Computed values

compound, space group, system, method, result
Sc5RhGa4, "P4/mmm, tetragonal", "(110) face, slab thickness = 4.7 Å", r2SCAN, work function Φ 3.67 eV
CaCu2Pd2Zn2, "Imm2, orthorhombic", -, PET-OMAD-S (machine-learned potential), compression modulus 109 GPa